Task: estimate the TASK result for tetragonal SrCaGe (space group P4/nmm, no. 129).
Answer: hole mass (harmonic mean over directions) 0.561 m_e